{"compound": "LiCuHgSiS₄", "space_group": "I4̄", "method": "hybrid DFT (HSE06)", "calculated minimum direct energy gap [eV]": 2.21, "mass density [g cm⁻³]": 4.44, "signed distance to the hull of all other phases (positive above) [meV atom⁻¹]": 4}
{"compound": "Si₂O₃S₂", "space_group": "C2/c", "method": "hybrid DFT (HSE06)", "calculated minimum direct energy gap [eV]": 3.12}
{"compound": "Sb2Te3", "space_group": "C2/m", "method": "r2SCAN+D4", "calculated minimum direct energy gap [eV]": 0.50}
{"compound": "ordered HfTe₀.₅Se₁.₅", "space_group": "P3̄m1", "method": "hybrid DFT (HSE06)", "calculated minimum direct energy gap [eV]": 0.65, "calculated SOC-corrected band gap [eV]": 0.27}
{"compound": "Cs2MgGeTe2Se2", "space_group": "Cc", "method": "HSE06+D3", "calculated minimum direct energy gap [eV]": 2.11, "calculated SOC-corrected band gap [eV]": 1.98, "mass density [g cm⁻³]": 4.55, "signed distance to the hull of all other phases (positive above) [meV atom⁻¹]": 40}
{"compound": "MgBeTe2", "space_group": "Pna21", "method": "hybrid DFT (HSE06)", "calculated minimum direct energy gap [eV]": 3.26, "calculated SOC-corrected band gap [eV]": 2.98}
{"compound": "spinel Cd₂SiO₄", "method": "hybrid DFT (HSE06)", "calculated minimum direct energy gap [eV]": 2.88, "calculated SOC-corrected band gap [eV]": 2.88, "mass density [g cm⁻³]": 6.41, "signed distance to the hull of all other phases (positive above) [meV atom⁻¹]": 147}
{"compound": "TlBaCaY(C₂O₄)₄·8H₂O", "space_group": "I4̄", "method": "hybrid DFT (HSE06)", "calculated minimum direct energy gap [eV]": 4.52, "calculated SOC-corrected band gap [eV]": 4.50}
{"compound": "Tl2HgSiS4", "space_group": "I-42m", "method": "DFT (r2SCAN)", "calculated minimum direct energy gap [eV]": 1.53}
{"compound": "half-Heusler LiAlGe", "method": "hybrid DFT (HSE06)", "calculated minimum direct energy gap [eV]": 2.15, "calculated SOC-corrected band gap [eV]": 0.34}
{"compound": "BeAl2SiO6", "space_group": "Cmcm", "method": "DFT (r2SCAN)", "calculated minimum direct energy gap [eV]": 6.90}
{"compound": "Ruddlesden–Popper BaLa₂In₂O₇", "method": "hybrid DFT (HSE06)", "calculated minimum direct energy gap [eV]": 4.10, "calculated SOC-corrected band gap [eV]": 4.10, "mass density [g cm⁻³]": 6.89, "signed distance to the hull of all other phases (positive above) [meV atom⁻¹]": -1}